First-principles data

HSE06 run on Mo₂Nb₆Ta (#12), (001) face, 9.2 Å film (remark: doubtful: it includes the strain energy of another functional's geometry) finished: surface energy = 2.53 J/m2